compound, symmetry, theory, surface energy [J/m²]
monoclinic Ca2 O5 Tl2(203), C2/m, r2SCAN, 1.0